First-principles data

MgGa2SiP4 in I-42m was studied in DFT (r2SCAN), where its bulk elastic modulus equals 83 GPa.